DFT results

Within HSE06, Si on N's site with added H near the interface of Si3N4 on the polar faces of GaN (3.9 Å deep in GaN, interface 1, Ga-face (0001) GaN/Si3N4) (remark: one site in one model; includes a wider rearrangement of the stack; its depth differs with its charge; not checked against measurements) is found to have a binding energy (positive if bound) relative to interstitial H 4.9 Å into the GaN (Fermi level at the VBM of GaN) of -0.72 eV, a binding energy (positive if bound) relative to interstitial H 4.9 Å into the GaN (Fermi level at mid-gap of GaN) of -0.64 eV and a binding energy (positive if bound) relative to interstitial H 4.9 Å into the GaN (Fermi level at the CBM of GaN) of 0.60 eV.